Computed values

With r²SCAN, we obtain for an O atom (bonded to 3 In and 1 Ga; 2.51 Å from the defect) at an O vacancy holding one H (charge +1; as H on metal; the missing O was bonded to 2 In, 1 Ga and 1 Zn; nearest metals Ga at 1.8 Å, Zn at 2.1 Å, In at 2.2 Å, In at 2.5 Å and In at 3.4 Å) in amorphous oxide with a metal composition of In:Ga:Zn = 3:2:1 (remark: not checked against measurements; a learned potential made the glass; without the cell's charged background, about 0.2 eV higher per unit of positive charge; with the core hole its sign may differ) a ΔE$_{B}$(O 1s, initial state) with respect to the pristine-film O average of 0.15 eV and an O 1s binding energy shift in the initial-state approximation, relative to the same atom without the defect of 0.23 eV. With r²SCAN, we obtain for an O atom (of a hydroxyl; neighbours In at 2.11 Å (which has 5 O), Ga at 2.18 Å (5 O), In at 2.29 Å (5 O); H at 0.978 Å; 0.98 Å from the defect) at interstitial H (charge -1; as a hydroxyl; nearest metals Ga at 2.5 Å, In at 2.6 Å, In at 2.7 Å, Ga at 2.8 Å and In at 3.5 Å) in indium gallium oxide (amorphous, 2 In per 1 Ga) (remark: not checked against measurements; a learned potential made the glass; it may ionize in a larger cell; metals trap two of the electrons, and in HSE06 such forms are almost never as stable as charge +1; without the cell's charged background, about 0.2 eV higher per unit of positive charge; with the core hole its sign may differ) a ΔE$_{B}$(O 1s, initial state) with respect to the pristine-film O average of 0.83 eV and an O 1s binding energy shift in the initial-state approximation, relative to the same atom without the defect of 1.50 eV.